First-principles data

Q: What does RPBE + defect scattering theory give for Cu on the Si site (Cu_Si) in PtSi [Pnma] (remark: not checked against measurements; the crystal distorts easily, so it may depend on the cell)?
A: The average residual resistivity per at.% over crystal directions, dilute limit is 9.27 μΩ cm per at.%.

Task: estimate the RPBE + defect scattering theory result for an interstitial B atom (Bᵢ) in Al₃Sc [Pm3̄m] (remark: not checked against measurements).
Answer: dρ_0/dc (c → 0) 9.69 μΩ cm per at.%